Calculated properties

[r2SCAN meta-GGA] ScIrSn (space group P63/mmc): scandium 3d density of states at the Fermi energy per eV per scandium atom = 0.39, iridium 5d density of states at the Fermi energy per eV per iridium atom = 0.41, tin 5s density of states at the Fermi energy per eV per tin atom = 0.020, tin 5p density of states at the Fermi energy per eV per tin atom = 0.26